Calculated properties

Q: What does r2SCAN meta-GGA give for Sc4Rh2Pd in R-3m?
A: The DOS at EF is 0.51 per eV per atom.

Task: estimate the r2SCAN meta-GGA result for triclinic LaN3Pu in P-1, #2.
Answer: NN Pu–N separation 1.92 Å and NN La–N separation 2.50 Å

Task: estimate the r2SCAN meta-GGA result for ThHg3 in P63/mmc.
Answer: closest Hg–Hg contact distance 3.13 Å and NN Th–Hg separation 3.21 Å

Q: What does r2SCAN meta-GGA give for orthorhombic Ge2NiRu in Pmc21, #26?
A: The bare plasma frequency ωpl is 1.22 eV, the vF,rms is 2.37 ×10⁵ m/s, the λ × ρ0 is 85.0 ×10⁻¹⁶ Ω m², the minimum unscreened plasma frequency is 1.05 eV, the highest plasma frequency ωp in any direction is 1.50 eV and the figure of merit ρλ along the optimal transport axis is 64.0 ×10⁻¹⁶ Ω m².